According to PBE, the (100) surface plane of GaPRu2 (P2_1) (14.1 Å film) has an E_vac − EF of 4.6 eV.
At the rev-vdW-DF2 level, a sheet of Cr2SeTe (P4mm) (1 layer) shows a formation energy of 0.0 eV atom⁻¹.
According to r2SCAN, boron incorporated on the silicon sublattice (B_Si) (site 1 of 2) in GeO8Si3 (C2) (1 in 12) has a substitutional energy of 4.5 eV.
In the lab, CuGaSe2 (I-42d) shows an electron affinity of 4 eV. According to LDA, the (110) surface plane of chalcopyrite CuGaSe2 (5.9 Å film) has an electron affinity χ of 4.9 eV.